TiAl (titanium monoaluminide) [P4/mmm], CuAu-type (L1_0), uniaxial-stress compression along [110] / DFT (r2SCAN) / true compressive stress (at 12% compressive strain) 29.7 GPa
CdTe (cadmium(II) telluride) [F-43m], compression ∥ [110], all other σ_ij = 0 / RPBE (remark: past the first instability in r2SCAN) / true compressive stress (at 23% compressive strain) 10.4 GPa / true compressive stress (at 24% compressive strain) 9.49 GPa